Calculated properties

Cu2SiSe3 (space group Cmc21)
functional: GGA-PBEsol
m_e*: 0.08 m_e